Computed values

Task: estimate the optB88-vdW//rev-vdW-DF2 result for the reaction Ni(iPr-dad)2(g) + 2 SiH2Cl2(g) → NiSi2(s) + 2 iPr-dad(g) + 4 HCl(g) (iPr-dad: 1,4-diisopropyl-1,4-diazabutadiene) (remark: this method missed its lab check, putting depositions too far uphill).
Answer: electronic reaction energy 3.13 eV, reaction free energy with each gas at 1 bar (200 °C) 0.82 eV, reaction free energy with each gas at 1 bar (300 °C) 0.37 eV and reaction free energy with each gas at 1 bar (400 °C) -0.08 eV

Task: estimate the optB88-vdW//rev-vdW-DF2 result for the reaction Zr(N(CH3)2)4(g) + 2/3 Si3H8(g) → ZrSi2(s) + 4 CH3NCH2(g) + 14/3 H2(g) (remark: this method missed its lab check, putting depositions too far uphill).
Answer: electronic reaction energy 4.41 eV, reaction free energy with each gas at 1 bar (200 °C) -0.51 eV, reaction free energy with each gas at 1 bar (300 °C) -1.37 eV and reaction free energy with each gas at 1 bar (400 °C) -2.25 eV

Task: estimate the RPBE//rev-vdW-DF2 result for the reaction HfCpCl3(g) + 3 SiH2Cl2(g) → HfSi(s) + CpH(g) + 2 SiHCl3(g) + 3 HCl(g) (remark: this method missed its lab check, putting depositions too far uphill).
Answer: electronic reaction energy 3.67 eV, reaction free energy with each gas at 1 bar (200 °C) 2.57 eV, reaction free energy with each gas at 1 bar (300 °C) 2.35 eV and reaction free energy with each gas at 1 bar (400 °C) 2.13 eV

Q: What does RPBE//rev-vdW-DF2 give for the reaction Ir(CH2CHCH2)(CO)3(g) + 9 H2O(g) → Ir(s) + 6 CO2(g) + 23/2 H2(g) (remark: this method missed its lab check, putting depositions too far uphill)?
A: The electronic reaction energy is 2.19 eV, the reaction free energy with each gas at 1 bar (200 °C) is -3.33 eV, the reaction free energy with each gas at 1 bar (300 °C) is -4.06 eV and the reaction free energy with each gas at 1 bar (400 °C) is -4.83 eV.

Q: What does r2SCAN+rVV10//rev-vdW-DF2 give for the reaction 2 Ti(C6H6)2(g) + 1/2 Si2Cl6(g) → TiSi(s) + TiCl3(g) + 2 C6H6(g) + 6 C2H2(g) (remark: this method missed its lab check, putting depositions too far uphill)?
A: The electronic reaction energy is 12.96 eV, the reaction free energy with each gas at 1 bar (200 °C) is 7.10 eV, the reaction free energy with each gas at 1 bar (300 °C) is 6.00 eV and the reaction free energy with each gas at 1 bar (400 °C) is 4.89 eV.

Task: estimate the r2SCAN+rVV10//rev-vdW-DF2 result for the overall W(s) deposition reaction from W(C$_6$H$_6$)$_2$(g) and 3 H$_2$(g), releasing C$_6$H$_6$(g) and 3 C$_2$H$_4$(g) (remark: this method missed its lab check, putting depositions too far uphill).
Answer: electronic reaction energy -2.00 eV, reaction free energy with each gas at 1 bar (200 °C) -2.21 eV, reaction free energy with each gas at 1 bar (300 °C) -2.34 eV and reaction free energy with each gas at 1 bar (400 °C) -2.46 eV

Q: What does RPBE//rev-vdW-DF2 give for the reaction 3 MoH2Cp2(g) + 2 Si2Cl6(g) + 12 H2(g) → Mo3Si(s) + 3 SiCl4(g) + 15 C2H4(g) (remark: this method missed its lab check, putting depositions too far uphill)?
A: The electronic reaction energy is -4.44 eV, the reaction free energy with each gas at 1 bar (200 °C) is -5.57 eV, the reaction free energy with each gas at 1 bar (300 °C) is -6.19 eV and the reaction free energy with each gas at 1 bar (400 °C) is -6.75 eV.

Q: What does r2SCAN+rVV10//rev-vdW-DF2 give for the reaction Mo(PhEt)2(g) → Mo(s) + PhEt(g) + cyclo[C(CHCH2)CHCHCHCHCH](g) + H2(g) (PhEt: ethylbenzene) (remark: this method missed its lab check, putting depositions too far uphill)?
A: The electronic reaction energy is 0.22 eV, the reaction free energy with each gas at 1 bar (200 °C) is -1.62 eV, the reaction free energy with each gas at 1 bar (300 °C) is -1.96 eV and the reaction free energy with each gas at 1 bar (400 °C) is -2.29 eV.

Task: estimate the rev-vdW-DF2 result for the reaction of gaseous ZrBr$_4$ with 7 Al(CH$_3$)$_3$(g) to give solid ZrAl$_3$, 4 Al(CH$_3$)$_2$Br(g) and 13 CH$_3$(g) (remark: this method missed its lab check, putting depositions too far uphill).
Answer: electronic reaction energy 22.09 eV, reaction free energy with each gas at 1 bar (200 °C) 15.34 eV, reaction free energy with each gas at 1 bar (300 °C) 14.15 eV and reaction free energy with each gas at 1 bar (400 °C) 12.98 eV

Q: What does rev-vdW-DF2 give for the reaction Ni(Me-amd)2(g) + 2/5 (CH3)3CNH2(g) → Ni(s) + 16/5 CH3NHCHCH2(g) + 3/5 N2(g) (Me-amd: N,N'-dimethylacetamidinate) (remark: this method missed its lab check, putting depositions too far uphill)?
A: The electronic reaction energy is 1.07 eV, the reaction free energy with each gas at 1 bar (200 °C) is -0.81 eV, the reaction free energy with each gas at 1 bar (300 °C) is -1.18 eV and the reaction free energy with each gas at 1 bar (400 °C) is -1.55 eV.

Q: What does rev-vdW-DF2 give for the reaction Rh(MeCp)(chd)(g) + 12 HCOOH(g) → Rh(s) + C6H6(g) + 18 CO(g) + 21/2 H2(g) + 6 H2O(g) (chd: 1,3-cyclohexadiene) (remark: this method missed its lab check, putting depositions too far uphill)?
A: The electronic reaction energy is 19.20 eV, the reaction free energy with each gas at 1 bar (200 °C) is 0.84 eV, the reaction free energy with each gas at 1 bar (300 °C) is -2.33 eV and the reaction free energy with each gas at 1 bar (400 °C) is -5.51 eV.

Task: estimate the rev-vdW-DF2 result for the reaction 1/3 [CuCl]3(g) + 1/2 CH3CH2OH(g) → Cu(s) + 1/2 CH3CHO(g) + HCl(g) (remark: this method missed its lab check, putting depositions too far uphill).
Answer: electronic reaction energy 0.21 eV, reaction free energy with each gas at 1 bar (200 °C) -0.31 eV, reaction free energy with each gas at 1 bar (300 °C) -0.39 eV and reaction free energy with each gas at 1 bar (400 °C) -0.48 eV

Task: estimate the optB88-vdW//rev-vdW-DF2 result for the reaction 4/3 ScSi(s) + SiCl4(g) → 4/3 ScCl3(s) + 7/3 Si(s) (remark: not checked against measurements).
Answer: electronic reaction energy -4.25 eV, reaction free energy with each gas at 1 bar (200 °C) -3.38 eV, reaction free energy with each gas at 1 bar (300 °C) -3.21 eV and reaction free energy with each gas at 1 bar (400 °C) -3.04 eV

Task: estimate the RPBE//rev-vdW-DF2 result for the reaction HfCl4(g) + 8 SiH3Cl(g) → HfSi2(s) + 6 SiCl2(g) + 12 H2(g) (remark: this method missed its lab check, putting depositions too far uphill).
Answer: electronic reaction energy 8.92 eV, reaction free energy with each gas at 1 bar (200 °C) 3.08 eV, reaction free energy with each gas at 1 bar (300 °C) 2.00 eV and reaction free energy with each gas at 1 bar (400 °C) 0.91 eV

Q: What does RPBE//rev-vdW-DF2 give for the reaction Ni(Me-amd)2(g) + 4 AlH3(N(CH3)3)(g) → NiAl3(s) + AlH2(Me-amd)(g) + CH3NC(CH3)NCH2(g) + 4 N(CH3)3(g) + 11/2 H2(g) (Me-amd: N,N'-dimethylacetamidinate) (remark: this method missed its lab check, putting depositions too far uphill)?
A: The electronic reaction energy is -2.73 eV, the reaction free energy with each gas at 1 bar (200 °C) is -7.01 eV, the reaction free energy with each gas at 1 bar (300 °C) is -7.81 eV and the reaction free energy with each gas at 1 bar (400 °C) is -8.63 eV.

Q: What does RPBE//rev-vdW-DF2 give for TiI₄(g) + 2 SiCl₄(g) + 6 H₂(g) → TiSi₂(s) + 8 HCl(g) + 4 HI(g) (remark: this method missed its lab check, putting depositions too far uphill)?
A: The electronic reaction energy is 8.30 eV, the reaction free energy with each gas at 1 bar (200 °C) is 5.91 eV, the reaction free energy with each gas at 1 bar (300 °C) is 5.43 eV and the reaction free energy with each gas at 1 bar (400 °C) is 4.96 eV.

Q: What does optB88-vdW//rev-vdW-DF2 give for the reaction Pt(acac)2(g) → Pt(s) + 9/2 C(s) + 2 CO2(g) + 7/2 CH4(g) (acac: acetylacetonate) (remark: this method missed its lab check, putting depositions too far uphill)?
A: The electronic reaction energy is -3.83 eV, the reaction free energy with each gas at 1 bar (200 °C) is -6.92 eV, the reaction free energy with each gas at 1 bar (300 °C) is -7.50 eV and the reaction free energy with each gas at 1 bar (400 °C) is -8.06 eV.

Task: estimate the r2SCAN+rVV10//rev-vdW-DF2 result for the reaction 5 Ni(CH2CHCH2)Cp(g) + 13 Al(C2H5)3(g) → Ni5Al3(s) + 5 Al(C2H5)2Cp(g) + 5 Al(CH2CHCH2)(C2H5)2(g) + 19 C2H4(g) + 19/2 H2(g) (remark: this method missed its lab check, putting depositions too far uphill).
Answer: electronic reaction energy 9.59 eV, reaction free energy with each gas at 1 bar (200 °C) -5.14 eV, reaction free energy with each gas at 1 bar (300 °C) -7.72 eV and reaction free energy with each gas at 1 bar (400 °C) -10.26 eV

Task: estimate the rev-vdW-DF2 result for the reaction 151/5 CuAl(s) + Cu(hfac)(cod)(g) → 52/15 Cu9Al4(s) + 2/3 Al2O3(s) + 13/4 Al4C3(s) + 2 AlF3(s) + 13/4 CH4(g) (cod: 1,5-cyclooctadiene, hfac: hexafluoroacetylacetonate) (remark: this method missed its lab check, putting depositions too far uphill).
Answer: electronic reaction energy -27.51 eV, reaction free energy with each gas at 1 bar (200 °C) -28.57 eV, reaction free energy with each gas at 1 bar (300 °C) -28.67 eV and reaction free energy with each gas at 1 bar (400 °C) -28.80 eV

Task: estimate the optB88-vdW//rev-vdW-DF2 result for the reaction Mo(N(CH$_3$)$_2$)4(g) + 6 SiH$_2$I$_2$(g) → MoSi$_2$(s) + 4 SiHI$_3$(g) + 4 CH$_3$NCH$_2$(g) + 6 H$_2$(g) (remark: this method missed its lab check, putting depositions too far uphill).
Answer: electronic reaction energy 1.92 eV, reaction free energy with each gas at 1 bar (200 °C) -3.01 eV, reaction free energy with each gas at 1 bar (300 °C) -3.88 eV and reaction free energy with each gas at 1 bar (400 °C) -4.76 eV

Task: estimate the optB88-vdW//rev-vdW-DF2 result for the reaction 3 Al(CH3CH(CH2)CH3)3(g) + Ni(CH2CHCH2)Cp(g) → NiAl(s) + Al(CH3CH(CH2)CH3)2Cp(g) + Al(CH3CH(CH2)CH3)2(CH2CHCH2)(g) + 5 CH3C(CH2)CH3(g) + 5/2 H2(g) (remark: this method missed its lab check, putting depositions too far uphill).
Answer: electronic reaction energy 1.40 eV, reaction free energy with each gas at 1 bar (200 °C) -3.19 eV, reaction free energy with each gas at 1 bar (300 °C) -4.00 eV and reaction free energy with each gas at 1 bar (400 °C) -4.82 eV

Task: estimate the r2SCAN+rVV10//rev-vdW-DF2 result for the reaction Co(EtCp)2(g) + 5/3 (CH3)2NNH2(g) → Co(s) + 7 C2H4(g) + 10/3 HCN(g) (remark: this method missed its lab check, putting depositions too far uphill).
Answer: electronic reaction energy 7.71 eV, reaction free energy with each gas at 1 bar (200 °C) 0.89 eV, reaction free energy with each gas at 1 bar (300 °C) -0.37 eV and reaction free energy with each gas at 1 bar (400 °C) -1.62 eV

Task: estimate the rev-vdW-DF2 result for the reaction 1/2 [ScBr3]2(g) + 5/2 SiH3CH3(g) → ScSi(s) + 3/2 SiBr2(g) + 5/2 H2(g) + 5/2 CH4(g) (remark: this method missed its lab check, putting depositions too far uphill).
Answer: electronic reaction energy 2.46 eV, reaction free energy with each gas at 1 bar (200 °C) 0.52 eV, reaction free energy with each gas at 1 bar (300 °C) 0.13 eV and reaction free energy with each gas at 1 bar (400 °C) -0.26 eV

Task: estimate the rev-vdW-DF2 result for the overall reaction Ta(CH$_3$O)$_5$(g) + (9/2) Al(CH$_3$)$_3$(g) = Al$_3$Ta(s) + (3/2) Al(CH$_3$O)(CH$_3$)$_2$(g) + (7/2) CO(g) + (21/2) CH$_4$(g) (remark: this method missed its lab check, putting depositions too far uphill).
Answer: electronic reaction energy -0.20 eV, reaction free energy with each gas at 1 bar (200 °C) -5.78 eV, reaction free energy with each gas at 1 bar (300 °C) -6.86 eV and reaction free energy with each gas at 1 bar (400 °C) -7.91 eV